- alpha-alumina (space group R-3c), aluminum-site magnesium complexed with aluminum-site hafnium, minimum-energy configuration at every charge state: HSEsol (remark: not checked against measurements) relaxation volume of the defect with charge 0 13.7 Å3, strain derivative of the formation energy in charge state 0 under tensile biaxial strain in the (001) plane -377 meV/%, rate of change of the formation energy with uniaxial-stress tensile strain along [100], q = 0, lowest value over orientations -142 meV/%, rate of change of the formation energy with uniaxial-stress tensile strain along [100], q = 0, highest value over orientations -125 meV/%
- 4H-silicon carbide, nitrogen in an interstitial position complexed with silicon-site titanium, minimum-energy configuration at every charge state: HSE06 (remark: not checked against measurements) relaxation volume of the defect with charge 0 14.7 Å3, strain derivative of the formation energy in charge state 0 under tensile biaxial strain in the (001) plane -530 meV/%, rate of change of the formation energy with uniaxial-stress tensile strain along [100], q = 0, lowest value over orientations -266 meV/%, rate of change of the formation energy with uniaxial-stress tensile strain along [100], q = 0, highest value over orientations -97 meV/%
- w-aluminum nitride, aluminum-site yttrium complexed with aluminum-site titanium, minimum-energy configuration at every charge state: r2SCAN (remark: not checked against measurements) relaxation volume in charge state +1 with the Fermi level at the valence band maximum 15.4 Å3, relaxation volume in charge state +1 with the Fermi level at the conduction band minimum 22.1 Å3, linear strain dependence of the formation energy under in-plane biaxial tension on (001), defect charge +1, Fermi level pinned at the valence band edge -286 meV/%, strain derivative of the defect formation energy for uniaxial stress along [100] (tensile strain positive), charge state +1, E_F at the VBM, minimum over defect orientations -105 meV/%, upper limit over orientations of the formation energy vs. tensile strain slope, uniaxial stress along [100], charge +1, Fermi energy at the valence band edge -96 meV/%
- monoclinic HfO2 (space group P21/c), Ba on Hf's site next to Ti on Hf's site, in its lowest form at each charge: HSE06 (remark: not checked against measurements) relaxation volume in charge state -2 with the Fermi level at the valence band maximum 17.2 Å3, relaxation volume in charge state -2 with the Fermi level at the conduction band minimum 17.1 Å3, linear strain dependence of the formation energy under in-plane biaxial tension on (001), defect charge -2, Fermi level pinned at the valence band edge -282 meV/%, strain derivative of the defect formation energy under uniaxial tension along [100], charge state -2, Fermi level at the VBM -171 meV/%
- diamond cubic silicon (space group Fd-3m), chlorine in an interstitial position complexed with sulfur on a lattice site, minimum-energy configuration at every charge state: DD-r2SCAN relaxation volume in charge state +1 with the Fermi level at the valence band maximum 18.2 Å3, relaxation volume in charge state +1 with the Fermi level at the conduction band minimum 15.4 Å3, lowest (most negative or least positive) strain derivative of the formation energy among defect orientations, (001) biaxial tension, charge state +1, Fermi level at the valence band maximum -142 meV/%, upper bound over defect orientations of the formation energy change per unit tensile biaxial strain in the (001) plane, charge +1, Fermi level at VBM -142 meV/%, strain derivative of the defect formation energy for uniaxial stress along [110] (tensile strain positive), charge state +1, E_F at the VBM, minimum over defect orientations -182 meV/%, upper limit over orientations of the formation energy vs. tensile strain slope, uniaxial stress along [110], charge +1, Fermi energy at the valence band edge 49 meV/%
- HfSiO4 (space group I41/amd), Y on Hf's site next to Y on Hf's site, in its lowest form at each charge: DD-r2SCAN (remark: not checked against measurements) relaxation volume of the defect with charge 0 18.9 Å3
- monoclinic zirconia (space group P21/c), hydrogen in an interstitial position complexed with zirconium-site strontium, minimum-energy configuration at every charge state: HSE06 (remark: the pair may not be bound; not checked against measurements) relaxation volume in charge state -3 with the Fermi level at the valence band maximum 14.9 Å3, relaxation volume in charge state -3 with the Fermi level at the conduction band minimum 16.7 Å3, linear strain dependence of the formation energy under in-plane biaxial tension on (001), defect charge -3, Fermi level pinned at the valence band edge -348 meV/%, strain derivative of the defect formation energy under uniaxial tension along [100], charge state -3, Fermi level at the VBM -168 meV/%
- tetragonal Ti2N (dititanium nitride) (space group P42/mnm), Cl at a vacancy trap on the Ti sublattice, Cl coordinated by 5 Ti and 4 N: r2SCAN (remark: rough, from a coarse k-mesh) relaxation volume 5.9 Å3
- ordered Hf0.5Zr0.5O2 (space group Pc), zirconium-site yttrium complexed with hafnium-site gallium, chemically ordered alloy, most stable configuration at every charge state: HSE06 (remark: the pair may not be bound; not checked against measurements) relaxation volume in charge state -2 with the Fermi level at the valence band maximum 6.8 Å3, relaxation volume in charge state -2 with the Fermi level at the conduction band minimum 3.3 Å3, linear strain dependence of the formation energy under in-plane biaxial tension on (001), defect charge -2, Fermi level pinned at the valence band edge -104 meV/%, strain derivative of the defect formation energy under uniaxial tension along [100], charge state -2, Fermi level at the VBM -7 meV/%
- CoSi2 (space group Fm-3m), added S atom, having taken the site of one Co, which it pushed off: r2SCAN (remark: probably only metastable against splitting into two defects) relaxation volume V_rel calculated with a supercell of 192 lattice sites 13.5 Å3, separation between the defect atom and its nearest Si neighbour 2.39 Å, net atomic charge of the S defect atom from Bader analysis -1.47 e
- ZB gallium arsenide, rhodium in an interstitial position, minimum-energy configuration at every charge state: r2SCAN relaxation volume in charge state +1 with the Fermi level at the valence band maximum 10.6 Å3, relaxation volume in charge state +1 with the Fermi level at the conduction band minimum 28.3 Å3, linear strain dependence of the formation energy under in-plane biaxial tension on (001), defect charge +1, Fermi level pinned at the valence band edge -55 meV/%, strain derivative of the defect formation energy under uniaxial tension along [110], charge state +1, Fermi level at the VBM -27 meV/%
- cubic yttrium oxide, oxygen vacancy defect complexed with yttrium-site zirconium, minimum-energy configuration at every charge state: r2SCAN (remark: not checked against measurements) relaxation volume of the defect with charge 0 -2.9 Å3
- hexagonal TiB2 (titanium diboride) (space group P6/mmm), Cl at a vacancy trap on the B sublattice, Cl coordinated by 3 B and 6 Ti: r2SCAN (remark: rough, from a coarse k-mesh) relaxation volume 9.2 Å3
- orthorhombic ZrSi (zirconium monosilicide) (space group Cmcm), zirconium vacancy defect complexed with nitrogen in an interstitial position: r2SCAN relaxation volume V_rel calculated with a supercell of 192 lattice sites -1.2 Å3, separation between the defect atom and its nearest Si neighbour 1.92 Å, d(N–vac) 1.79 Å, net atomic charge of the N defect atom from Bader analysis -2.02 e
- IrO2 (space group P42/mnm), C trapped at a vacancy of O, C next to 3 Ir and 1 O: r2SCAN (remark: rough, from a coarse k-mesh) relaxation volume 1.9 Å3
- wurtzite GaN (space group P63mc), Be on Ga's site next to Zn on Ga's site, in its lowest form at each charge: DD-r2SCAN (remark: the pair may not be bound; not checked against measurements) relaxation volume in charge state -2 with the Fermi level at the valence band maximum -4.1 Å3, relaxation volume in charge state -2 with the Fermi level at the conduction band minimum -16.1 Å3, linear strain dependence of the formation energy under in-plane biaxial tension on (001), defect charge -2, Fermi level pinned at the valence band edge 135 meV/%, strain derivative of the defect formation energy for uniaxial stress along [100] (tensile strain positive), charge state -2, E_F at the VBM, minimum over defect orientations 42 meV/%, upper limit over orientations of the formation energy vs. tensile strain slope, uniaxial stress along [100], charge -2, Fermi energy at the valence band edge 49 meV/%
- Al2La (space group Fd-3m), interstitial N next to a vacancy of La: r2SCAN relaxation volume V_rel calculated with a supercell of 192 lattice sites 4.1 Å3, separation between the defect atom and its nearest Al neighbour 1.88 Å, d(N–vac) 2.12 Å, net atomic charge of the N defect atom from Bader analysis -2.13 e
- zinc-blende gallium antimonide (space group F-43m), gallium-site beryllium, minimum-energy configuration at every charge state: HSE06 (remark: not checked against measurements) relaxation volume in charge state -1 with the Fermi level at the valence band maximum -16.6 Å3, relaxation volume in charge state -1 with the Fermi level at the conduction band minimum -41.2 Å3, linear strain dependence of the formation energy under in-plane biaxial tension on (001), defect charge -1, Fermi level pinned at the valence band edge 64 meV/%, strain derivative of the defect formation energy under uniaxial tension along [110], charge state -1, Fermi level at the VBM 31 meV/%
- TaN (space group P-6m2), S migration by the interstitial mechanism, at rest S takes a site of N and pushes that atom out, at the highest saddle for diffusion in three dimensions, S next to 3 Ta and 6 N: r2SCAN (remark: rough, from a coarse k-mesh) relaxation volume 24.7 Å3
- rutile germanium dioxide, germanium vacancy defect complexed with germanium-site hafnium, in the lowest-energy configuration along its migration path: PBEsol (remark: a rival form or path lies close; not checked against measurements) relaxation volume in charge state -4 with the Fermi level at the valence band maximum 20.8 Å3, relaxation volume in charge state -4 with the Fermi level at the conduction band minimum -12.2 Å3
- beta-gallium oxide (space group C2/m), oxygen interstitial complexed with oxygen-site sulfur, minimum-energy configuration at every charge state: DD-r2SCAN (remark: the pair may not be bound; not checked against measurements) relaxation volume in charge state -2 with the Fermi level at the valence band maximum 30.7 Å3, relaxation volume in charge state -2 with the Fermi level at the conduction band minimum 16.3 Å3, linear strain dependence of the formation energy under in-plane biaxial tension on (001), defect charge -2, Fermi level pinned at the valence band edge -503 meV/%, strain derivative of the defect formation energy under uniaxial tension along [100], charge state -2, Fermi level at the VBM -102 meV/%
- TiC (space group Fm-3m), He trapped at a vacancy of C, He next to 6 Ti and 12 C: r2SCAN (remark: rough, from a coarse k-mesh) relaxation volume 4.1 Å3
- rhombohedral lanthanum aluminate (space group R-3c), oxygen-site nitrogen complexed with aluminum-site hafnium, minimum-energy configuration at every charge state: r2SCAN (remark: rough, as the host's stress is far from linear; not checked against measurements) relaxation volume in charge state +2 with the Fermi level at the valence band maximum 19.1 Å3, relaxation volume in charge state +2 with the Fermi level at the conduction band minimum 17.2 Å3, linear strain dependence of the formation energy under in-plane biaxial tension on (001), defect charge +2, Fermi level pinned at the valence band edge -454 meV/%, strain derivative of the defect formation energy for uniaxial stress along [100] (tensile strain positive), charge state +2, E_F at the VBM, minimum over defect orientations -162 meV/%, upper limit over orientations of the formation energy vs. tensile strain slope, uniaxial stress along [100], charge +2, Fermi energy at the valence band edge -48 meV/%
- tetragonal AlN2Ti (space group I41/amd), B at a vacancy trap on the Ti sublattice, 3 N adjacent to B, one Al atom relocated from its regular position to one of the Ti sites: r2SCAN (remark: rough, from a coarse k-mesh) relaxation volume -1.4 Å3